According to SevenNet-l3i5 (machine-learned potential), Ba<sub>2</sub>SrCaSe<sub>4</sub> [#10] has a shear modulus (VRH average) of 19.06 GPa, an E<sub>VRH</sub> of 48.96 GPa, a Poisson's ratio (Voigt–Reuss–Hill average) of 0.284, a polycrystalline longitudinal sound velocity of 3.744 km/s, a shear sound speed (polycrystalline) of 2.056 km/s and a θ<sub>D</sub>^el of 212.6 K.

At the WC level, NiGe [P4/nmm] (on the lattice of NiSi) shows a density of states within about 0.2 eV of the Fermi energy of 0.282 states/eV per atom and a mean carrier speed at the Fermi energy of 6.407 10⁵ m/s.